## amorphous HfO2 surface at a coverage of 6.7 F atoms per nm², O atom (bonded to H and C, and to Hf of the surface; donating an H bond to F) of intact adsorbed iPrOH, areal coverage of 0.84 per square nanometer
PBEsol ΔSCF on r2SCAN+rVV10 geometries results
remark: its lab check passed, but had no case like this; one small patch, and a learned potential made the glass; the surface is metastable, as it has a lower form; a bond of the surface opens
O 1s BE (vs. E_vac of the adsorbate-free surface, one-point calibration to experiment): 539.04 eV
O 1s BE shift from the substrate signal: 3.26 eV

## hydroxylated wurtzite ZnO(0001), with 5.6 bridging OH per nm², surface O atom (bonded to 2 H and Zn; donating 2 H bonds to O; 0.7 Å above the adsorbate-free surface's top heavy atom) beside intact adsorbed Mo(CO)6, coverage 0.92 per nm²
HSE06 ΔSCF on r2SCAN+rVV10 geometries results
remark: its lab check passed, but had no case like this; the slab has an unscreened polarization field; the slab's own field lowers the top's lines by roughly 0.2 eV against the substrate's; a bond of the surface opens
O 1s BE (vs. E_vac of the adsorbate-free surface, one-point calibration to experiment): 536.02 eV
O 1s BE shift from the substrate signal: 2.90 eV

## hydroxylated α-Al2O3(0001) slab carrying 15.3 bridging OH groups per square nanometer of surface, O atom (in C4H10AlO4; bonded to 2 O) of the adsorbed product of the step O-AlMe(OiPr)* + O3 → O-Al(OiPr)(OOOMe)* (earlier: AlMe2(OiPr) monomer binds at O-H and loses Me as CH4), areal coverage of 0.73 per square nanometer
r2SCAN ΔSCF on r2SCAN+rVV10 geometries results
remark: its lab check passed, but had no case like this; the product may have lower forms; less sure, as electrons probably drifted into a level that the hole pulls down
O 1s BE (vs. E_vac of the adsorbate-free surface, one-point calibration to experiment): 538.70 eV
O 1s BE shift from the substrate signal: 4.46 eV
final-state contribution to the O 1s core-level shift relative to the substrate peak: 0.17 eV

## hydroxylated α-cristobalite SiO2(101) (single silanols, 4.9 OH/nm²), surface O atom (bonded to H and Si, and to V of the adsorbate; 0.2 Å below the adsorbate-free surface's top heavy atom) beside the adsorbed product of the step O-VOCl2* + H → O-VOCl* + HCl (earlier: VOCl3 binds at O-H and loses Cl as HCl), areal coverage of 0.61 per square nanometer
PBEsol ΔSCF on r2SCAN+rVV10 geometries results
remark: its lab check passed, but had no case like this; the product may have lower forms
O 1s BE (vs. E_vac of the adsorbate-free surface, one-point calibration to experiment): 539.82 eV
O 1s BE shift from the substrate signal: 1.88 eV